We ran DFT (r2SCAN) on He in an interstitial position (He_i) in spinel CdRh2O4 and found that its net cell magnetic moment change ΔM for one added He atom is 0.00 μB. When interstitial He in Sc3MnC4 [Immm] is calculated with DFT (r2SCAN), the net cell magnetic moment change ΔM for one added He atom is 0.03 μB. We ran DFT (r2SCAN) on He in an interstitial position (He_i) in Hf3S [Cmcm] and found that its net cell magnetic moment change ΔM for one added He atom is 0.00 μB. We ran DFT (r2SCAN) on interstitial He in Ni3P [I-4] and found that its net cell magnetic moment change ΔM for one added He atom is 0.00 μB. We ran DFT (r2SCAN) on He in an interstitial position (He_i) in Sc3PS2 [Immm] and found that its net cell magnetic moment change ΔM for one added He atom is 0.00 μB. When He in an interstitial position (He_i) in TaPd [P4/nmm] is calculated with DFT (r2SCAN), the net cell magnetic moment change ΔM for one added He atom is 0.00 μB. We ran DFT (r2SCAN) on interstitial He in RhPSe [P213] and found that its net cell magnetic moment change ΔM for one added He atom is 0.00 μB. When He in an interstitial position (He_i) in PtSnSe [P213] is calculated with DFT (r2SCAN), the net cell magnetic moment change ΔM for one added He atom is 0.00 μB. We ran DFT (r2SCAN) on He in an interstitial position (He_i) in L12 HfAl3 and found that its net cell magnetic moment change ΔM for one added He atom is 0.00 μB. We ran DFT (r2SCAN) on He in an interstitial position (He_i) in NbGe [P213] and found that its net cell magnetic moment change ΔM for one added He atom is 0.00 μB. When He in an interstitial position (He_i) in HfAs2 [Pnma] is calculated with DFT (r2SCAN), the net cell magnetic moment change ΔM for one added He atom is 0.00 μB. We ran DFT (r2SCAN) on He in an interstitial position (He_i) in GaSi3C3N [Pm] and found that its net cell magnetic moment change ΔM for one added He atom is 0.00 μB. We ran DFT (r2SCAN) on He in an interstitial position (He_i) in Hf4S [P2/c] and found that its net cell magnetic moment change ΔM for one added He atom is 0.00 μB. We ran DFT (r2SCAN) on He in an interstitial position (He_i) in Th2Ru12P7 [P-6] and found that its net cell magnetic moment change ΔM for one added He atom is 0.00 μB. When He in an interstitial position (He_i) in Th2Ru12As7 [P-6] is calculated with DFT (r2SCAN), the net cell magnetic moment change ΔM for one added He atom is 0.00 μB.